Calculated properties

compound, symmetry, case, theory, remark, result
GaAs, F-43m, "Mg on Ga's site at the Ga core of the Frank partial of vacancy type, Burgers vector 1/3⟨111⟩, line along ⟨110⟩, fault plane (111), lowest core structure found, one defect per 16.0 Å of line", DFT (r2SCAN), "this method missed its lab check in Si; includes the potential of a charged line, which depends on the cell", "binding energy to the dislocation (positive if they attract, Fermi level 0.09 eV above the valence band) 0.68 eV; binding energy to the dislocation (positive if they attract, Fermi level 0.85 eV above the valence band) 0.68 eV"
SiC, "F-43m, #216", "N_C substitutional defect at a 30° Shockley partial with C core, Burgers vector 1/6⟨112⟩, line along ⟨110⟩, glide plane (111), core structure: glide set, with its core atoms paired along the line, one defect per 12.3 Å of line", dielectric-dependent r²SCAN hybrid on r²SCAN geometries, the same calculation in r2SCAN missed its lab check in Si, "binding energy to the dislocation (positive if they attract, Fermi level at mid-gap, charge 0 at the core and +1 in the bulk) 1.21 eV"